First-principles data

PBEsol+DMFT gives P substituting for N (next to 6 Ta) in Ta2MoN3 (space group P-6m2) (1 in 12) a largest paramagnetic-state d-shell local moment at long times of 0.124 Bohr magnetons and a largest instantaneous d-shell magnetic moment of 1.686 Bohr magnetons. PBEsol predicts that Zn4SiGe3O12 (space group R3) has a static dielectric constant of 19.2. SCAN+rVV10 predicts that a neutral vacancy on the Ba sublattice (12-fold site) in Ba3Er2O5Cl2 (space group #139) (pure-element reservoirs, 24-atom supercell) (remark: doubtful: it includes the strain energy of another functional's geometry) has an E_form of 9.32 eV. r2SCAN predicts that MgTi4Rh5 (space group P4/mmm) has an a-axis length of 3.129 Å, a lattice parameter c of 15.11 Å, a density of 8.197 g/cc, an avg. NN distance rNN of 2.653 Å and a shortest nearest-neighbor distance of 2.608 Å. r2SCAN gives Ca4AsS2Cl (space group #139) an a-axis length of 5.772 Å and a lattice parameter c of 11.70 Å. PBEsol predicts that WRhPt3Ni (space group #63) has a calculated band-gap energy of 0.00 eV. r2SCAN gives a Si atom occupying an As lattice site (site 2 of 2) in Ga5N2PAs2 (space group #160) (1 out of 8) an a-axis length of 3.643 Å, a lattice parameter c of 45.32 Å, a ⟨dNN⟩ (dopant site, 4-fold coordination) of 2.325 Å and a ΔV_atom/V_atom of -0.442 %. PET-OMAD-S (machine-learned potential) gives BeHg4Se3TeS (space group #5) an enthalpy of formation of -0.25 eV per atom. HSE06 gives BaMo3Te3 (space group #176) an enthalpy of formation of -0.72 eV per atom. WC predicts that the (001) surface of PdAg2 (space group I4/mmm) (17.8 Å film) (remark: doubtful) has an E_vac − EF of 4.29 eV. HSE06 gives the (110) surface of BaPo (space group Fm-3m) (5.0 Å film) an ionization energy of 4.76 eV. PET-MAD-S 1.6 (machine-learned potential) predicts that a neutral Cu vacancy (8-fold site) in ZrCu5 (space group P6/mmm) (36-atom cell, Cu-rich) has an E_form of 1.25 eV.